Computed values

With r2SCAN, we obtain for Hg_Al in AlNi₄La₂P₃ in P4̄m2 (site fraction 1/4) a density of states within about 0.4 eV of the Fermi level of 0.552 states/eV per atom.
Calculations on the (100) surface of BaSe2S in P-421m (10.6 Å film) with HSE06 yield a mean distance to the nearest neighbour of 2.479 Å, a distance between the film's outermost nuclei of 9.965 Å and a shortest distance between two atoms of 2.205 Å.
With r2SCAN, we obtain for a Ni₃CoFe₂(112̄0) slab in P3̄m1 (4.9 Å slab) a density of states within about 0.2 eV of the Fermi level of 0.940 states/eV per atom, a spin polarisation near the Fermi level of -68.67 % and a largest spin moment on one atom of 3.276 μB.
Calculations on a neutral Rh vacancy in CaRh4P3 in P4/mmm (32-atom cell) with SCAN+rVV10 yield a density of states within about 0.4 eV of the Fermi level of 0.366 states/eV per atom.
With HSE06, we obtain for the (001) surface of CdGa2GeO6 in C2/c (7.9 Å film) a calculated smallest direct gap of 2.710 eV.
Calculations on CSi₇ in P4̄m2 with GFN1-xTB (tight binding) yield a density of states within about 0.4 eV of the Fermi level of 0.092 states/eV per atom.
Calculations on In2AlNP2 in Imm2 with r2SCAN yield an electron effective mass of 0.10 electron masses.
With LDA, we obtain for a ZrMgN₂(110) slab in I4₁/amd (14.1 Å slab) an electron affinity of 3.43 eV.
With BEEF-vdW, we obtain for P_C (site 1 of 7) in NbTa₃Hf₃C₇ in I4mm (14.3% P-doped) a density of states within about 0.4 eV of the Fermi level of 0.299 states/eV per atom.
With PET-OMAD-S (machine-learned potential), we obtain for Nb_Ta in Zn₂Ta₃N in P4₁32 (site fraction 1/12) a substitution energy of -0.14 eV.
Calculations on a V₃SrO₈(100) slab in C2/m (4.3 Å slab) with r2SCAN yield a magnetic moment of 0.08 μB per atom.
With PBEsol, we obtain for Y_W in triclinic WCuO₄ (site fraction 1/4) (remark: not the ground state; doubtful: the moment doesn't fit the electron count, so bands are partly filled on this k-mesh) a density of states within about 0.4 eV of the Fermi level of 0.295 states/eV per atom, a spin polarisation near the Fermi level of -11.41 %, a net spin moment of the cell of 2.221 μB and a largest spin moment on one atom of 0.745 μB.
With r2SCAN+D3(BJ)-ATM, we obtain for Nb6Mo5Ru in Immm a formation energy of -0.19 eV per atom.
Calculations on Pt substituting for Ni in Ti2Ni2Zn3 in R-3m (1 in 8) with r2SCAN yield a substitution energy of -1.00 eV.
With PBEsol, we obtain for the (010) surface of CaAg3Ga3 in P21/m (6.5 Å film) a surface energy of 0.89 J/m².
Calculations on a Sn₂Hf₆Ge(101̄0) slab in P6̄2m (6.5 Å slab) with PET-OMAD-S (machine-learned potential) yield a surface energy of 1.72 J/m².
With PBEsol, we obtain for neutral Hᵢ in MnSrTeO₆ in P312 (supercell size: 27 atoms) a net spin moment of the cell of 8 μB and a largest spin moment on one atom of 2.308 μB.
Calculations on Hf2FePtSb2 in I-42d with LDA yield a volume of 19.2 Å³ per atom.
With r2SCAN+rVV10, we obtain for F_Cl (site 4 of 4) in W₂NCl₈ in P1̄ (site fraction 1/24) a lattice constant a of 6.171 Å, a lattice constant b of 6.292 Å, a lattice constant c of 6.945 Å, a mean distance from the doped site to its nearest neighbour of 1.856 Å and a change in volume per atom of -1.022 %.
Calculations on a Ca₄Sr₃(001) slab in I4/mmm (15.1 Å slab) with HSE06 yield a work function of 2.57 eV.
Calculations on a (010) surface slab of Fe₂Ti₄As₃ (~11 Å slab cut parallel to {10-10} of the hexagonal parent structure, with Zr occupying the outermost Ti sites) with r2SCAN yield a density of states within about 0.2 eV of the Fermi level of 0.577 states/eV per atom, a spin polarisation near the Fermi level of -35.03 % and a largest spin moment on one atom of 2.700 μB.
With AM05, we obtain for the (10-11) surface of CaMg2P2O8 in P-3 (11.5 Å film) a calculated band gap of 4.68 eV.
With PET-OMat-S (machine-learned potential), we obtain for a Mo₂Nb(001) slab in I4/mmm (14.3 Å slab) a surface energy of 3.50 J/m².
With r2SCAN, we obtain for PtAu in Pmmn a volume of 16.4 Å³ per atom.
With r2SCAN, we obtain for V₅TiS₆ in P3̄1m (remark: doubtful: the cell and its end members may not have kept one structure) an energy of mixing from TiS and VS in the P63/mmc structure of 6.185 meV/atom.
With r2SCAN+D3(BJ), we obtain for Re_Ga (site 2 of 2) in Ga₄CaO₇ in C2/c (site fraction 1/8) a substitution energy of 4.89 eV.
Calculations on CoMn₂V₃ in P4/mmm with PBEsol yield a volume of 11.5 Å³ per atom.
Calculations on Cl substituting for S (site 4 of 5) in Ge4Sb4S5Te5 in P1 (1 in 10) with r2SCAN+rVV10 (remark: doubtful: it includes the strain energy of another functional's geometry) yield a substitution energy of -0.12 eV.
With PBEsol+DMFT, we obtain for neutral V_Ru (14-fold site) in Al₃Ni₂CoRu₂ in R3m (supercell size: 32 atoms) a largest lasting moment of a d shell in the paramagnet of 1.737 μB and a largest instantaneous moment of a d shell of 1.952 μB.
With LDA, we obtain for Pb₄SeTe₃ in Pm a calculated gap between filled and empty levels of 0.000 eV.
Calculations on the (001) surface of Ti2NbPd8 in C2/m (18.0 Å film) with r2SCAN yield a mean distance to the nearest neighbour of 2.627 Å, a distance between the film's outermost nuclei of 17.23 Å and a shortest distance between two atoms of 2.481 Å.
With PET-OMat-S (machine-learned potential), we obtain for a Nb₂YB₆(101̄0) slab in P6/mmm (18.8 Å slab) a surface energy of 3.51 J/m².